First-principles data

Q: What does r2SCAN+rVV10 give for t-Hf0.5Zr0.5O2 (P42/nmc) with 3.12% C on the anion sites and 3.12% compensating O vacancies (per O site) (fully relaxed, single Hf16Zr16C2O60 SQS)?
A: The effective coordination of C atoms is 4.0 and the average length of bonds to C is 2.162 Å.

Q: What does r2SCAN+rVV10 give for zinc blende Al0.67Sc0.33N with C on 4.17% of the anion sites and O on 4.17% of the anion sites (fully relaxed, single Al32Sc16C2N44O2 SQS)?
A: The effective coordination of C atoms is 4.0, the average length of bonds to C is 1.957 Å, the effective coordination of O atoms is 3.9 and the average length of bonds to O is 2.030 Å.